At the r²SCAN level, CaMg2Au6 (Immm) shows a reflectance (λ = 450 nm) of 62 %, a reflectance (λ = 550 nm) of 70 %, a reflectance (λ = 633 nm) of 69 % and a reflectance (λ = 650 nm) of 70 %.

At the r2SCAN with spin–orbit coupling level, LaCuOSe (lanthanum copper oxyselenide) (P4/nmm, No. 129) shows a valence-band spin splitting Δ_v of 0.00 meV, a linear-in-k valence-band spin-splitting parameter of 0.00 eV Å, a conduction-band spin splitting of 0.00 meV and a CB spin-splitting coefficient α of 0.00 eV Å.